DFT results

gas-phase reaction Ba(OiPr)2 → Ba(OH)(OiPr) + propene by transition-state theory on r2SCAN-D4//PBE0-D3(BJ) (remark: not checked against measurements) → log10 of the high-pressure-limit unimolecular rate constant k∞ in s⁻¹ at 200 °C -14.2, log10 of the high-pressure-limit unimolecular rate constant k∞ in s⁻¹ at 300 °C -9.4, log10 of the high-pressure-limit unimolecular rate constant k∞ in s⁻¹ at 400 °C -5.9
gas-phase reaction Sc(NEtMe)3 → ScH(NEtMe)2 + MeN=CHMe by transition-state theory on CCSD(T)//PBE0-D3(BJ) (remark: not checked against measurements; the saddle lies below the separated products) → log10 of the high-pressure-limit unimolecular rate constant k∞ in s⁻¹ at 200 °C -1.2, log10 of the high-pressure-limit unimolecular rate constant k∞ in s⁻¹ at 300 °C 2.5, log10 of the high-pressure-limit unimolecular rate constant k∞ in s⁻¹ at 400 °C 5.1
gas-phase reaction ZrCl3(O2CH) → ZrHCl3 + CO2 by transition-state theory on ωB97M-V//PBE0-D3(BJ) (remark: not checked against measurements; the saddle lies below the separated products) → log10 of the high-pressure-limit unimolecular rate constant k∞ in s⁻¹ at 200 °C -6.3, log10 of the high-pressure-limit unimolecular rate constant k∞ in s⁻¹ at 300 °C -2.9, log10 of the high-pressure-limit unimolecular rate constant k∞ in s⁻¹ at 400 °C -0.5
gas-phase reaction TiH(NEt2)3 → Ti(NEt2)2 + HNEt2 by transition-state theory on ωB97M-V//PBE0-D3(BJ) (remark: not checked against measurements; the saddle lies below the separated products; unsure, as CCSD(T) disagrees; the program warned about an electronic state; the products need a change of spin) → log10 of the high-pressure-limit unimolecular rate constant k∞ in s⁻¹ at 200 °C -9.0, log10 of the high-pressure-limit unimolecular rate constant k∞ in s⁻¹ at 300 °C -5.0, log10 of the high-pressure-limit unimolecular rate constant k∞ in s⁻¹ at 400 °C -2.2
the gas-phase reaction SnH3(tBu) → SnH2 + isobutane by transition-state theory on PBE0-D3(BJ) (remark: not checked against measurements) → log10 of the high-pressure-limit unimolecular rate constant k∞ in s⁻¹ at 200 °C -9.4, log10 of the high-pressure-limit unimolecular rate constant k∞ in s⁻¹ at 300 °C -5.3, log10 of the high-pressure-limit unimolecular rate constant k∞ in s⁻¹ at 400 °C -2.5
gas-phase reaction AlCl2(OMe) → AlHCl2 + HCHO by transition-state theory on CCSD(T)//PBE0-D3(BJ) (remark: not checked against measurements; the saddle lies below the separated products) → log10 of the high-pressure-limit unimolecular rate constant k∞ in s⁻¹ at 200 °C -7.8, log10 of the high-pressure-limit unimolecular rate constant k∞ in s⁻¹ at 300 °C -4.1, log10 of the high-pressure-limit unimolecular rate constant k∞ in s⁻¹ at 400 °C -1.5
gas-phase reaction PH2(NHMe) → PH + MeNH2 by transition-state theory on r2SCAN-D4//PBE0-D3(BJ) (remark: not checked against measurements; the products need a change of spin) → log10 of the high-pressure-limit unimolecular rate constant k∞ in s⁻¹ at 200 °C -11.0, log10 of the high-pressure-limit unimolecular rate constant k∞ in s⁻¹ at 300 °C -6.8, log10 of the high-pressure-limit unimolecular rate constant k∞ in s⁻¹ at 400 °C -3.8
gas-phase reaction Sb(NEtMe)3 → SbH(NEtMe)2 + MeN=CHMe by transition-state theory on ωB97M(2)//PBE0-D3(BJ) (remark: not checked against measurements) → log10 of the high-pressure-limit unimolecular rate constant k∞ in s⁻¹ at 200 °C -14.3, log10 of the high-pressure-limit unimolecular rate constant k∞ in s⁻¹ at 300 °C -9.4, log10 of the high-pressure-limit unimolecular rate constant k∞ in s⁻¹ at 400 °C -6.0
the gas-phase reaction GaH2Cl → GaH + HCl by transition-state theory on CCSD(T)//PBE0-D3(BJ) (remark: not checked against measurements) → log10 of the high-pressure-limit unimolecular rate constant k∞ in s⁻¹ at 200 °C -11.0, log10 of the high-pressure-limit unimolecular rate constant k∞ in s⁻¹ at 300 °C -6.7, log10 of the high-pressure-limit unimolecular rate constant k∞ in s⁻¹ at 400 °C -3.6
gas-phase reaction ZnCl(NHEt) → ZnHCl + HN=CHMe by transition-state theory on r2SCAN-D4//PBE0-D3(BJ) (remark: not checked against measurements) → log10 of the high-pressure-limit unimolecular rate constant k∞ in s⁻¹ at 200 °C -5.0, log10 of the high-pressure-limit unimolecular rate constant k∞ in s⁻¹ at 300 °C -1.9, log10 of the high-pressure-limit unimolecular rate constant k∞ in s⁻¹ at 400 °C 0.4
gas-phase reaction ZnMe(NEt2) → ZnMe(NHEt) + C2H4 by transition-state theory on r2SCAN-D4//PBE0-D3(BJ) (remark: not checked against measurements) → log10 of the high-pressure-limit unimolecular rate constant k∞ in s⁻¹ at 200 °C -14.8, log10 of the high-pressure-limit unimolecular rate constant k∞ in s⁻¹ at 300 °C -9.8, log10 of the high-pressure-limit unimolecular rate constant k∞ in s⁻¹ at 400 °C -6.3
gas-phase reaction GeEtCl3 → GeHCl3 + C2H4 by transition-state theory on ωB97M-V//PBE0-D3(BJ) (remark: not checked against measurements) → log10 of the high-pressure-limit unimolecular rate constant k∞ in s⁻¹ at 200 °C -27.6, log10 of the high-pressure-limit unimolecular rate constant k∞ in s⁻¹ at 300 °C -20.5, log10 of the high-pressure-limit unimolecular rate constant k∞ in s⁻¹ at 400 °C -15.5